DFT results

Compound & Method & Elastic stiffness constant C$_{33}$ [GPa] & Elastic stiffness constant C$_{44}$ [GPa] & ν$_{H}$ \\
\hline
AlC$_{2}$Mo$_{3}$ MAX phase & PBEsol & 376.4 & 121.2 & 0.287 \\